{"formula": "O_N in the TiN(001)/a-HfO2/TiN(001) stack", "case": "depth in electrode 4.2 Å (from interface 1), coordination 6 Ti, sheet density 8.6×10¹³ cm⁻²", "xc": "HSE06", "remark": "one site in one model; only its sign was checked against measurements", "shift of the metal/oxide barrier for electrons (positive toward higher effective work function) [eV]": 0.00}
{"formula": "interstitial O in a heterostructure of amorphous ZrO2 between TiN(001) electrodes", "case": "3.2 Å into the electrode, measured from interface 1, 8.6×10¹³/cm²", "xc": "HSE06", "remark": "one site in one model; the oxide holds a little charge at the Fermi level; only its sign was checked against measurements", "shift of the metal/oxide barrier for electrons (positive toward higher effective work function) [eV]": -0.07}
{"formula": "Ti vacancy in a stack of orthorhombic Hf0.5Zr0.5O2 between TiN(111) electrodes with 5.6 more O per nm²", "case": "depth in electrode 2.3 Å (from interface 1), coordination 6 N, sheet density 6.3×10¹³ cm⁻²", "xc": "HSE06", "remark": "one site in one model; run without spin; only its sign was checked against measurements", "shift of the metal/oxide barrier for electrons (positive toward higher effective work function) [eV]": 0.03}